DFT results

| compound | case | functional | shortest distance from the molecule's O to the surface's W [Å] | shortest distance from the molecule's Mo to the surface's W [Å] | elevation of the precursor's Mo above the highest non-hydrogen atom of the undisturbed layer [Å] | net Bader charge of the adsorbed molecule [e] |
|---|---|---|---|---|---|---|
| bare tungsten(110) | MoO2Cl2 adsorbed on a full inhibitor layer of aniline (bound by aniline → C6H6N* + ½ H2; 2.7 per nm²), lateral cell area: 1.48 nm² | r2SCAN+rVV10 | 2.04 | 2.75 | -2.6 | -2.03 |